r²SCAN run on SrGa4Sn2 (C2/c) finished: wavelength of the dip in reflectivity = 490 nm, reflectivity at the dip = 66 %
r2SCAN shifted to the HSE06 gap run on MgGaRhO4 (P4122) finished: no(589 nm) = 2.17, refractive index nc at 589 nm = 2.18